Simulation summary

amorphous InGaZnO4 (cooled at 3 K/ps), O atom (bonded to 2 In and 2 Zn; 3.62 Å from the defect) at interstitial H (charge -1; as H on metal; nearest metals Ga at 1.6 Å, Zn at 2.0 Å, Ga at 2.7 Å, Ga at 2.8 Å and Zn at 3.0 Å) by r2SCAN (remark: not checked against measurements; a learned potential made the glass; usually not the lowest form at this charge; without the cell's charged background, about 0.2 eV higher per unit of positive charge; with the core hole its sign may differ) => initial-state O 1s binding-energy shift (relative to its element's mean in the defect-free film) 0.38 eV, initial-state O 1s binding-energy shift (relative to the same atom without the defect) 0.03 eV